Simulation summary

DFT-r2SCAN gives an O atom (bonded to 1 In and 3 Zn; 3.06 Å from the defect) at an O vacancy (charge 0; the missing O was bonded to 3 In; nearest metals In at 1.7 Å, In at 1.8 Å, In at 2.1 Å, Zn at 3.1 Å and In at 3.2 Å) in amorphous form of InGaZnO4 (remark: such values missed their lab check; a learned potential made the glass) a ¹⁷O QCC (C_Q) of -1.33 MHz and a quadrupolar asymmetry parameter η_Q of 0.83.